When an SnS-type monolayer of SiSe (uniform polarization reversal at fixed lattice) is calculated with HSE06 on r²SCAN+rVV10 geometries (remark: not checked against measurements; not at this method's own saddle), the barrier to polarisation reversal is 773.84 meV per 4-atom cell.